DFT results

With PBEsol ΔSCF on r2SCAN+rVV10 geometries, we obtain for a Cl atom (bonded to Si of the surface) of reacted BCl3 (split into BCl2F (with F from the slab, with no bond to the surface) and Cl (on Si)) on Si(111) with a full monolayer of F, one bound to each top Si atom (at a coverage of 0.87/nm²) (remark: not checked against measurements; an idealized termination; other products may be lower) a Cl 2p3/2 binding energy shift relative to Cl bonded to B in gas-phase BCl3 of -1.62 eV.

Calculations on an In atom (neighbours O at 2.05, 2.09 and 2.14 Å; nearest metal Zn at 3.03 Å; 3.3 Å from the defect) with the most spin in its sphere at an O vacancy holding one H (charge 0; as H on metal; the missing O was bonded to 2 In and 2 Zn; nearest metals Zn at 1.8 Å, Zn at 2.0 Å, Ga at 3.3 Å, In at 3.3 Å and In at 3.4 Å) in amorphous InGaZnO4 of low density (5.24 g/cm³) with r²SCAN (remark: not checked against measurements; a learned potential made the glass; it may ionize in a larger cell; this method's Ga and In couplings were 30 to 70% too small in two measured radicals; the isotropic part lacks core polarization; this form is never the stable one in HSE06) yield an A_iso(¹¹⁵In) of 5192 MHz, a ¹¹⁵In A-tensor principal value (smallest by absolute value) of 5120 MHz, a ¹¹⁵In HFCC (intermediate-magnitude principal component) of 5125 MHz and a ¹¹⁵In HFCC (largest-magnitude principal component) of 5330 MHz.

Calculations on SiH2(NHtBu)2 adsorbed on bare bixbyite In2O3(111) (coverage 0.56 per nm², reacted: split into SiC8H21N2 (on In and O) and H (on O), 1 Si-H and 1 N-H bonds opened and 1 N-H bond formed) with rev-vdW-DF2//r2SCAN+rVV10 (remark: not checked against measurements; electrons probably enter the slab's conduction band, so it's sensitive to the cell and method; other products may be lower) yield an energy change on reactive adsorption of the gas-phase molecule (negative if exothermic) of -4.14 eV.

Calculations on the reaction Zn-O + H2 → Zn-H + H-O of one molecule with one Zn-O bond in a-Zn2SiO4 (site-averaged over 3 representative bonds) with r2SCAN on r2SCAN+rVV10 geometries (remark: barely checked against measurements; a learned potential made the glass; probably about 0.2 eV too low, to judge by coupled cluster on molecules; the search is unsure in glasses with a metal; reducing the cations instead may be far more favourable; at some sites a higher saddle may lie on the way) yield an ETS (vs. free gas + empty glass) of 1.83 eV.

Calculations on an ordered monolayer of the alcohol C10H5F17O (R-OH → RO* + H*, R = 1H,1H,2H,2H-perfluorodecyl, H* on a surface anion) on pristine (110) surface of rutile GeO2 with r2SCAN+rVV10 on rev-vdW-DF2 geometries (remark: not checked against measurements; sensitive to the slab's thickness; a small difference, which magnifies errors; at one density or more, protons moved, so the layer isn't quite the equation's product) yield an incremental reaction energy per added molecule (2.80 → 3.74 nm⁻², negative if exothermic) of -2.3 eV.

Calculations on a surface O atom (bonded to 2 H and Zn; donating 3 H bonds to O; 0.5 Å above the adsorbate-free surface's top heavy atom) beside reacted H2O2 (split into HO2 (on Zn) and H (on O)) on hydroxylated wurtzite ZnO(0001) with a bridging OH density of 5.6 × 10¹⁴ cm⁻² (at a coverage of 0.92/nm²) with PBEsol ΔSCF on r2SCAN+rVV10 geometries (remark: the slab has an unscreened polarization field; the slab's own field lowers the top's lines by roughly 0.2 eV against the substrate's; other products may be lower) yield an O 1s BE (vs. E_vac of the adsorbate-free surface, one-point calibration to experiment) of 535.92 eV and an O 1s CLS relative to the substrate component of 2.39 eV.

Calculations on P diffusion along the coincidence interface of Cu(111) with Si-terminated 3C-SiC(111) (matched at 13:9 surface cells, rotated by 13.9°, SiC strained by -1.4% and -1.4%) with RPBE (remark: the same calculation in r2SCAN missed its lab check; an idealized interface) yield an activation energy for diffusion along [-101] (including any defect formation energy) of 1.94 eV and an activation energy for diffusion along [1-21] (including any defect formation energy) of 1.94 eV.

Calculations on the elementary step H2* → 2H* on Ir(111) in the presence of 7.8 CO* per nm² (in-plane cell area 1.03 nm²) with RPBE//rev-vdW-DF2 (remark: DFT didn't follow the whole path; the clean surface's value is doubtful) yield a change in transition-state energy from the clean surface, with both energies relative to the gas of 0.27 eV.

Calculations on an interstitial Ir atom in cubic CoSi2 (Fm-3m) with r²SCAN (remark: not checked against measurements; it pushes an atom of Co off its site) yield a solution energy of Ir relative to bulk Ir of -0.79 eV.

Calculations on the recoil ejection of H from the surface of hydroxylated monoclinic HfO2(-111), with 2.3 terminal OH, 2.3 bridging OH and 2.3 H2O per nm² (outermost H atom with 1 H-O bond to the surface, recoil along the outward surface normal, 1.31 nm² cell, 0 K) with r2SCAN molecular dynamics (remark: not checked against measurements) yield an Eth for recoil ejection of 5.81 eV and a ratio of the recoil energy threshold to the removal energy with atoms held fixed of 1.14.

With HSE, we obtain for Ge on Y's site next to interstitial O in cubic Y2O3 (Ia-3) (charge 0, spin 1/2, on the Y site with 6 O at a mean 2.28 Å, about C1 symmetry, nucleus: O with 4 Y at 2.24 to 2.38 Å and 1 O at 2.56 Å, 2.56 Å from the atom with the most spin) (remark: this charge is never the stable one) a ¹⁷O isotropic hyperfine coupling constant of -13.8 MHz, an axial component of the ¹⁷O hyperfine tensor, (A∥ − A_iso)/2 of -7.36 MHz, a ¹⁷O quadrupole coupling constant of -1.38 MHz, a ηQ of 0.31, an atomic spin population (Voronoi partitioning) of 0.040 electrons and a spin-up minus spin-down s occupation in the atom's PAW sphere of 0.002 electrons.

With LAK ΔSCF on r2SCAN geometries, we obtain for an O atom (bonded to 3 Al at 1.75 to 1.84 Å; 2.8 Å from the defect's centre; 3.6 Å into the amorphous Al2O3 from the electrode's outer plane) at interstitial O (2.0 Å into the amorphous Al2O3 from the electrode's outer plane) in a stack of amorphous Al2O3 between TaN(001) electrodes with 4.8 more O per nm² (remark: atoms' shifts narrowly missed their lab check; one small model of the interface; the stack has a lower, rebuilt form; includes a wider rearrangement of the stack; atoms move off their sites) an O 1s core-level shift relative to the same atom in the defect-free structure of 0.66 eV.